Q: What does r²SCAN+rVV10 give for the point defect Be_Sb in orthorhombic antimony selenide (substitutional on Wyckoff letter c (multiplicity 4), selenium coordination number 6, mean neighbour distance 2.95 Å)?
A: The shortest Be–Se bond length, q = +1 is 2.21 angstrom, the off-centre displacement of the Be atom at charge +1 is 0.84 angstrom, the shortest Be–Se bond length, q = -1 is 2.14 angstrom and the off-centre displacement of the Be atom at charge -1 is 1.21 angstrom.